Calculated properties

[r2SCAN] SrZn6 (Pnma, orthorhombic): nearest neighbours (Zn–Zn) = 2.51 Å, nearest neighbours (Sr–Zn) = 3.06 Å
[r2SCAN] NaGdP2S6 (P-1, triclinic): electron mass (at 9° from [01−1]) = 44 m_e
[HSE06] SrCa2Si3O9 (P-1): computed least direct gap = 6.46 eV, computed band gap with spin-orbit coupling = 6.46 eV
[r2SCAN+rVV10] Rb3AgHg2Cl8 (P-3m1, trigonal): mean Bader basin volume (Rb) = 30.2 Å³, mean Bader basin volume (Ag) = 18.1 Å³, mean Bader basin volume (Hg) = 25.0 Å³, mean Bader basin volume (Cl) = 33.6 Å³
[r2SCAN] Ag4Sb3S8 (R-3m): permittivity at 633 nm (ε1) = 9.6, permittivity at 633 nm (ε2) = 3.9
[r2SCAN+rVV10] C9H12N2O3S (P-1, triclinic): field gradient Vzz (S) = -20.6 ×10²¹ V/m², field gradient's asymmetry (S) = 0.41, quadrupole coupling size (S) = 34.6 MHz, highest NQR line (S) = 17.8 MHz
[r2SCAN+rVV10] Tl3UGe2Te6 (C2/m, monoclinic): nearest neighbours (Ge–Te) = 2.99 Å, nearest neighbours (U–Te) = 2.99 Å, nearest neighbours (Tl–Te) = 3.39 Å
[r2SCAN+rVV10] TlHgUCl6 (P-31c): formation energy = -1.55 eV per atom
[r2SCAN+rVV10] C12H24Br2FeN24O6 (P-1, triclinic): hole mass (at 11° from [110]) = 7.0 m_e, hole mass (at 10° from [1−10]) = 43 m_e
[r2SCAN+U shifted to the HSE06 gap] SrMo3(BO3)4 (P1, triclinic): refractive index at long wavelengths = 1.99, electronic permittivity = 3.95, refractive index at 589 nm = 1.97, birefringence at long wavelengths = 0.101, birefringence at 589 nm = 0.166, onset of direct absorption at 1 per μm = 1.25 eV
[r2SCAN] Ba2TaVS6 (C2/m, monoclinic): mean spins with what they induce (V) = 1.79 μB
[r2SCAN] Mn3ZnGa2 (P4/mmm, tetragonal): resistivity times mean free path along worst axis = 17.2 ×10⁻¹⁶ Ω m², spin polarisation of current = 21 %
[r2SCAN+U shifted to the HSE06 gap] CaMn2O4 (I41/a): refractive index at long wavelengths = 2.04, electronic permittivity = 4.14, refractive index at 589 nm = 2.10, birefringence at long wavelengths = 0.138, birefringence at 589 nm = 0.153, Abbe number = 23 [lab value: CaMn2O4 (marokite, Pbcm): refractive index = 2.07 (at 589 nm, least principal value)]
[r2SCAN] Pd2MnSi (Cmcm, orthorhombic): resistivity times mean free path along worst axis = 22.9 ×10⁻¹⁶ Ω m², spin polarisation of current = 38 %
[r2SCAN] MnIr3 (I4/mmm, tetragonal): colour CIELAB (L*) = 86, colour CIELAB (a*) = 0.00, colour CIELAB (b*) = 1, colour CIELAB (C*) = 1
[r2SCAN] TiPtZn (P-62m): formation energy = -0.75 eV per atom